PtMn3Si4 [R3, rhombohedral], double counting: fixed, bands: r2scan, kelvin: 600
functional: r2SCAN+DMFT at 600 K with a fixed double counting, paramagnetic
energy gap from paramagnetic DMFT: 0.0 eV
largest dynamically screened local magnetic moment along a single axis in the paramagnetic phase (DMFT): 0.48 μ_B
maximum root-mean-square z component of the instantaneous local moment in DMFT: 1.86 μ_B